Calculated properties

amorphous Ni₆₀B₄₀ by DFT (r2SCAN) (remark: a learned potential made the glass; not converged) -> thermopower at 300 K -0.5 μV/K
amorphous Zr57Ir26Ta17 by DFT (r2SCAN) (remark: a learned potential made the glass; not converged) -> thermopower at 300 K 1.4 μV/K
amorphous Zr₅₁Mo₄₉ (at.%) by DFT (r2SCAN) (remark: a learned potential made the glass; not converged) -> thermopower at 300 K 3.2 μV/K
amorphous Ni₅₇Zr₃₅Si₈ (at.%) by DFT (r2SCAN) (remark: a learned potential made the glass; not converged) -> thermopower at 300 K 2.2 μV/K